Ge2Si5 (Imma) / DFT (PBE) / cell parameter a: 3.920 angstrom / length of lattice vector b: 27.45 angstrom / lattice parameter c: 5.541 angstrom / calculated density: 3.183 g/cm3 / average distance from each atom to its closest neighbor: 2.385 angstrom
Sn2CTe6 (C222) / DFT (PBE) / cell volume per atom: 45 Å^3/atom
YInN2 (P4/mmm) / DFT (PBE) / incompressibility: 151 GPa
NaLiTa2O6 (R3) / PBE0@PBE / calculated band-gap energy: 5.9 eV
Ba2ZrPbO6 (Fm-3m), -2% (001) biaxial strain / DFT (PBEsol) / strain energy Es: 12.52 meV per atom / average in-plane stress (σxx + σyy)/2 (tensile > 0): -6.839 GPa
Ta3Nb2C5 (C2/m) / DFT (PBE) / smallest first-neighbour distance of carbon: 2.223 angstrom / longest C bond length in the first coordination shell: 2.261 angstrom
HfRuC (P-62m) / PET-MAD-S 1.6 (machine-learned potential) / elastic stiffness constant C44: 134.8 GPa
BeZnSeTe (P3m1) / DFT (PBE) / softest optical mode frequency at q = 0 (negative if unstable): 62.48 cm⁻¹
ScGa3O6 (P-3m1), constrained to the ScIn3O6 lattice / HSEsol / calculated minimum direct band gap: 2.279 eV
Pb2ZnSe3 (P3m1) / WC (remark: doubtful: it includes the strain energy of another functional's geometry) / formation energy from the elements: -0.4 eV per atom
RbLaCuO3 (Imm2), under 2 GPa pressure / PET-OMat-S (machine-learned potential) / cell volume per atom: 16 Å^3/atom
zinc-blende SiGe (F-43m), +1.6% biaxial strain in the (110) plane, other dimensions held / PET-MAD-S 1.6 (machine-learned potential) / softest optical mode frequency at q = 0 (negative if unstable): 394.6 cm⁻¹